Computed values

O$_{4}$SiTi (Cmmm, #65) by r²SCAN -> harmonic average of the effective mass of holes over crystal directions 1.738 m_e
BaCsN$_{3}$O$_{6}$ (R3, #146) by HSE06 -> volume 19.9 A^3/atom
GaOsZr (P-62m, #189) by SevenNet-l3i5 (machine-learned potential) -> softest optical mode frequency at q = 0 (negative if unstable) 36.85 cm^-1
ordered Cd$_{0.5}$Hg$_{0.5}$Be$_{2}$S$_{3}$ (P3m1, #156) by PBEsol -> volume 17.3 A^3/atom
B$_{2}$Ga$_{4}$PSb$_{5}$ (P3m1, #156) by r²SCAN -> theoretical density 5.493 g/cm³, average nearest-neighbor distance 2.410 Å, a-axis lattice constant 4.050 Å, lattice parameter c 20.02 Å, mean distance between the boron site and the 4 closest atoms 2.398 Å
TiCoAg (I4mm) by SCAN+rVV10 -> computed band-gap energy 0.00 eV
O$_{3}$ScY (R3c, #161) by SOGGA -> formation enthalpy -3.57 eV per atom
Pt$_{2}$S$_{5}$SeV (P3m1, #156) by rVV10 -> density of states within about 0.2 eV of the Fermi energy 0.277 states/eV per atom, spin polarisation in the vicinity of the Fermi level 73.84 %, arithmetic mean of the Voigt and Reuss shear moduli 26.16 GPa, isotropic Young's modulus in the Voigt–Reuss–Hill (VRH) scheme 66.22 GPa, stiffness matrix element C11 148.0 GPa, stiffness matrix element C12 54.42 GPa
Se$_{5}$Zr (Cmcm, #63) by r2SCAN+D3(BJ) -> formation enthalpy -0.79 eV per atom
ordered HfZn$_{0.5}$Cd$_{0.5}$ (P4/mmm, #123) by PET-MAD-S 1.6 (machine-learned potential) (remark: doubtful: it relaxed to a cell whose proportions differ from the given one's by over 8%) -> volume 19.1 A^3/atom
NY (P6$_{3}$/mmc, #194) by HSE06 -> formation enthalpy -1.74 eV per atom [lab value: NY (fcc, Fm-3m): formation enthalpy -71.5 kcal/mol (298 K)]
Ba2AsPS6 (R3), on the lattice of Ca2AsPS6 by mBEEF -> computed band-gap energy 1.64 eV
InGa4N2As3 (R3m) by PET-OMat-S (machine-learned potential) -> arithmetic mean of the Voigt and Reuss shear moduli 38.04 GPa, isotropic Young's modulus in the Voigt–Reuss–Hill (VRH) scheme 97.59 GPa, stiffness matrix element C11 126.0 GPa, stiffness matrix element C12 53.35 GPa, stiffness matrix element C13 38.03 GPa, stiffness matrix element C33 163.7 GPa
CuNiPtZr (Pmmm, #47) by r²SCAN -> volume 14.6 A^3/atom
Ga$_{4}$LuTi$_{2}$ (I4/mmm, #139) by PET-OMAD-S (machine-learned potential) -> formation enthalpy -0.56 eV per atom
Na$_{2}$O$_{6}$SeSi (R3, #146) by SevenNet-0 (machine-learned potential) -> softest optical mode frequency at q = 0 (negative if unstable) 175.7 cm^-1
BaZn2Si (R-3m), on the lattice of BaCu2Si by LDA -> density of states within about 0.2 eV of the Fermi energy 0.518 states/eV per atom, mean Fermi speed 5.130 10⁵ m/s
Cu$_{2}$S$_{4}$SiZn (Pmn2$_{1}$, #31), at 5 GPa by HSE06+BSE -> real part of the complex refractive index at 589 nm with excitonic effects 2.736
In$_{6}$Ni (P4/mmm, #123) by PBEsol -> softest optical mode frequency at q = 0 (negative if unstable) 14.93 cm^-1
ScSbNi2O6 (R3) by HSE06 (remark: not the ground state) -> computed band-gap energy 4.24 eV
Ga$_{2}$Pt$_{3}$Sr (P6/mmm, #191) by PBEsol -> softest optical mode frequency at q = 0 (negative if unstable) 48.82 cm^-1, ρ$_{ab}$ (phonon-limited, 300 K) 33.51 uOhm cm, phonon-limited electrical resistivity ρ$_{c}$ at 300 K 4.236 uOhm cm, electron-phonon coupling constant λ 0.300, electron mean free path λ (300 K) 14.61 nm
InZr$_{5}$ (Cmmm, #65) by HSE06 -> volume 22.8 A^3/atom
ordered Ta$_{5}$Mo$_{0.5}$W$_{0.5}$ (C2/m, #12), +1.5% biaxial strain in the (001) plane by r2SCAN+D3(BJ)-ATM -> density of states within about 0.4 eV of the Fermi energy 1.101 states/eV per atom
SrAl2Si2O8 (P-3) by r²SCAN -> computed lowest direct bandgap 5.674 eV
In3Ga2P2Sb3 (R3m) by r²SCAN -> volume 29.0 A^3/atom
Li$_{2}$SSnTe$_{3}$Zn (Cm, #8) by r²SCAN -> mean distance between the lithium site and the 4 closest atoms 2.662 Å
H$_{4}$KNS$_{4}$W (I-4, #82) by PET-MAD-S 1.6+D3(BJ) (machine-learned potential) -> softest optical mode frequency at q = 0 (negative if unstable) 51.19 cm^-1
hexagonal Si$_{2}$W (P6$_{2}$22, #180), -0.5% uniaxial strain along [1-100] by r²SCAN -> softest optical mode frequency at q = 0 (negative if unstable) 161.5 cm^-1
Ag$_{3}$Pt$_{2}$Y (Imm2, #44) by r²SCAN -> formation enthalpy -0.50 eV per atom
Ca$_{4}$Zn (I4/mmm, #139) by r²SCAN -> a-axis lattice constant 3.770 Å, lattice parameter c 24.78 Å, theoretical density 2.128 g/cm³, average nearest-neighbor distance 3.422 Å, mean interatomic distance between calcium and its 12 nearest neighbouring atoms 3.761 Å
Hg4Be3Se2Te5 (R3m) by PBE0+SOC -> computed lowest direct bandgap 0.642 eV
ordered Zr$_{0.5}$Ti$_{0.5}$SeTe (P3m1, #156) by r2SCAN+D3(BJ) (remark: without LO-TO splitting) -> top zone-centre optical mode 284 cm^-1